Computed values

The reaction O-H* + Y(MeCp)3 → O-Y(MeCp)2* + MeCpH (Y(MeCp)3 = tris(methylcyclopentadienyl)yttrium) on OH-terminated amorphous HfO₂ (6.7 OH nm⁻²) (1.19 nm² cell) was studied in r2SCAN+rVV10 (remark: one patch of a glass that a learned potential made), where its ZPE correction to the transition-state energy, relative to the separated reactants equals -0.08 eV.